Simulation summary

With GGA-PBEsol, we obtain for hexagonal HfV [P-6m2] (pressure: 5 GPa) a lattice constant a of 2.982 Å, a lattice constant c of 4.466 Å, a density of 11.08 g/cm³, a mean distance to the nearest neighbour of 2.820 Å, a shortest distance from V to its first shell of neighbours of 2.820 Å and a longest distance from V to its first shell of neighbours of 2.982 Å.
Calculations on orthorhombic MgSn2ZnO4 [Imm2] (pressure: 3 GPa) with r²SCAN+rVV10 yield a lattice constant a of 5.405 Å, a lattice constant b of 5.511 Å, a lattice constant c of 8.173 Å, a density of 5.335 g/cm³, a mean distance to the nearest neighbour of 2.036 Å and a mean distance from the Mg site to its 4 nearest neighbours of 1.984 Å.
With GGA-PBEsol, we obtain for cubic Ti4PdPt3Ge4 [P-43m] a lattice constant a of 5.910 Å, a density of 9.440 g/cm³ and a mean distance to the nearest neighbour of 2.553 Å.
Calculations on rhombohedral CdZnAsI [R3m] with GGA-PBEsol yield a lattice constant a of 4.430 Å, a lattice constant c of 21.38 Å, a density of 5.205 g/cm³, a mean distance to the nearest neighbour of 2.525 Å, a shortest distance from I to its first shell of neighbours of 2.865 Å and a longest distance from I to its first shell of neighbours of 2.865 Å.